Calculated properties

r2SCAN predicts that the Y 3d core level of Y5Co5Ga in Cmcm (reference: yttrium, in space group 194) has a binding energy with respect to EF of 155.81 eV, a core-level shift of 0.01 eV, an initial-state BE shift of -0.24 eV and a core-hole screening contribution to the binding energy shift of 0.25 eV.